Calculated properties

- La$_4$O$_4$Te$_3$ [Amm2, orthorhombic]: r2SCAN shifted to the HSE06 gap static index of refraction (electronic only) 3.15, high-frequency dielectric constant 9.95, zero-frequency electronic birefringence Δn(0) 1.778, birefringence at a wavelength of 589 nm 0.214, direct optical absorption onset E$_{onset}$ at 1 μm⁻¹ 1.54 eV, calculated onset energy in excess of the band gap E$_g$ 0.07 eV